First-principles data

1. film of wurtz-kesterite Ag₂ZnSiS₄(010) on monoclinic BiVO₄(11-1): r²SCAN+rVV10 work of separation 0.504 J/m², shortest distance across 1.97 Å, interface dipole 1.12 eV
2. I4/mcm Mo2B(001) on F-43m GaP(100): r²SCAN+rVV10 with HSE06 band edges (remark: this method failed a lab check: a barrier's change between two metals on one substrate) electron barrier 1.58 eV, hole barrier 0.634 eV
3. Pm-3m BaSnO3(100) on P42/mnm TiO2(100): r²SCAN+rVV10 work of separation 1.68 J/m², shortest distance across 1.84 Å, interface dipole -2.43 eV
4. film of hexagonal ZrNi₃(10-11) on orthorhombic ScAlN₂(010) [wurtzite (10-10)]: r²SCAN+rVV10 shortest distance across 1.87 Å, interface dipole 2.02 eV
5. tetragonal Ca₄As₂O(001)/tetragonal BaSe₃(001) heterointerface: r²SCAN+rVV10 with HSE06 band edges valence offset (film less substrate) 0.372 eV, conduction offset (film less substrate) 0.374 eV
6. film of tetragonal Ni₂B(110) on α-W(110): r²SCAN+rVV10 work of separation 5.24 J/m², shortest distance across 2.34 Å, contact potential -0.179 eV
7. film of bcc Nb(110) on rhombohedral CdCl₂(0001): r²SCAN+rVV10 (remark: this method failed a lab check: work of separation) work of separation 1.48 J/m²
8. film of hexagonal Zr₃Al₃C₅(0001) on orthorhombic SrZnO₂(100), fit 2: r²SCAN+rVV10 shortest distance across 1.70 Å, interface dipole -0.0897 eV
9. film of tetragonal Mo₃B₂(201) on hexagonal BaAg₅(10-10): r²SCAN+rVV10 work of separation 2.47 J/m², shortest distance across 2.38 Å, contact potential 0.576 eV
10. orthorhombic Ag₂SO₄(011)/rhombohedral BaTiO₃(11-20) heterointerface: r²SCAN+rVV10 with HSE06 band edges valence offset (film less substrate) -0.330 eV, conduction offset (film less substrate) -0.834 eV
11. C2/m Pt3Si(10-1) on Fm-3m Mg2Si(110): r²SCAN+rVV10 shortest distance across 2.26 Å, interface dipole 1.14 eV
12. film of cubic ScAl₃(100) on rhombohedral TlSbTe₂(10-14): r²SCAN+rVV10 (remark: this method failed a lab check: work of separation) work of separation 1.51 J/m²
13. bilayer TaFe2Te2: r²SCAN+rVV10 (remark: this method failed a lab check: work of separation) work of separation 0.370 J/m²
14. film of tetragonal Ir₃Si(001) on rhombohedral Bi₂Te₂S(0001): r²SCAN+rVV10 (remark: this method failed a lab check: work of separation) work of separation 1.62 J/m²
15. P63mc CdBr2(0001) [4H polytype] on R-3m CuInO2(01-12): r²SCAN+rVV10 with HSE06 band edges valence offset (film less substrate) -2.57 eV, conduction offset (film less substrate) -0.372 eV
16. film of orthorhombic Mo₂C(101) on antifluorite Ir₂P(111): r²SCAN+rVV10 work of separation 4.23 J/m², shortest distance across 2.00 Å, contact potential -0.606 eV
17. 2D heterostructure Mo₀.₅W₀.₅Te₂/InSe: r²SCAN+rVV10 with HSE06 band edges (remark: this method failed a lab check: barrier for holes) hole barrier from the lower sheet into the upper -1.49 eV
18. β-Al0.25In0.25Ga1.5O3/β-Al0.75In0.5Ga0.75O3 on β-Al0.75In0.5Ga0.75O3(001): a dielectric-dependent hybrid + SOC electron barrier from the first layer into the second 0.0983 eV, calculated first layer's gap 4.85 eV, calculated second layer's gap 4.94 eV
19. P21/c Bi2O3(010) on C2/c GdNbO4(010), fit 2: r²SCAN+rVV10 with HSE06 band edges (remark: 4f levels left out) valence offset (film less substrate) 1.85 eV, conduction offset (film less substrate) -0.275 eV
20. monolayer ZrNCl on NbS2: r²SCAN+rVV10 with HSE06 band edges (remark: this method failed a lab check: a barrier's change between two contacts, against spectra) electron barrier 1.64 eV, hole barrier 1.24 eV
21. film of tetragonal SrWO₄(101) on rhombohedral AlF₃(01-12): r²SCAN+rVV10 work of separation 0.744 J/m², shortest distance across 1.86 Å, interface dipole -3.62 eV
22. monolayer GeSe on Bi(0001): r²SCAN+rVV10 with HSE06 band edges (remark: this method failed a lab check: a barrier's change between two contacts, against spectra) electron barrier 0.986 eV, hole barrier 0.884 eV
23. a-Ti₀.₈Nb₀.₂O₂.₁–4H-SiC interface: r²SCAN with hybrid band edges (remark: a learned potential made the glass) hole barrier 1.86 eV
24. PbFCl-type NdOCl(001)/tetragonal CdSnP₂(100) heterointerface: r²SCAN+rVV10 with HSE06 band edges (remark: 4f levels left out) valence offset (film less substrate) -2.35 eV, conduction offset (film less substrate) 2.39 eV
25. film of rhombohedral SrCN₂(01-12) on tetragonal BaTiO₃(110): r²SCAN+rVV10 work of separation 1.36 J/m², shortest distance across 2.25 Å, interface dipole -1.21 eV
26. rock-salt PbTe in Fm-3m: r²SCAN+rVV10 calculated band gap 1.02 eV; vs measured: band gap 0.32 eV (direct)
27. film of hexagonal AuSn(10-10) on orthorhombic CaB₂O₄(001): r²SCAN+rVV10 with HSE06 band edges (remark: this method failed a lab check: a barrier's change between two metals on one substrate) electron barrier 3.21 eV, hole barrier 4.01 eV
28. film of face-centered cubic Ag(111) on SiO₂(100) (P4₃2₁2): r²SCAN+rVV10 with HSE06 band edges (remark: this method failed a lab check: a barrier's change between two metals on one substrate) electron barrier 4.20 eV, hole barrier 3.39 eV; vs measured: Ag on SiO2: Schottky barrier for electrons 4.2 eV (metal Fermi level to SiO2 conduction band edge, MOS structure)
29. hexagonal WS₂(0001)/cubic InP(111)B heterointerface: r²SCAN+rVV10 with HSE06 band edges valence offset (film less substrate) -0.651 eV, conduction offset (film less substrate) -0.529 eV
30. F-43m ZnS(110) on Pnma Sn2S3(101): r²SCAN+rVV10 work of separation 0.222 J/m², shortest distance across 2.83 Å, interface dipole 0.644 eV
31. film of L12 NbRh₃(100) on monoclinic B₄C(010): r²SCAN+rVV10 shortest distance across 2.06 Å
32. film of hcp Tl(0001) on C-type Lu₂O₃(110): r²SCAN+rVV10 with HSE06 band edges (remark: this method failed a lab check: a barrier's change between two metals on one substrate) electron barrier 2.44 eV, hole barrier 3.28 eV